First-principles data

crystal  symmetry  theory  remark  mixing energy relative to CdAl$_4$As$_4$Se and CdAl$_4$Sb$_4$Se in the R3m structure [meV/atom]
monoclinic CdAl$_4$SbAs$_3$Se  Pm  r2SCAN meta-GGA  doubtful: it includes the strain energy of another functional's geometry  15.41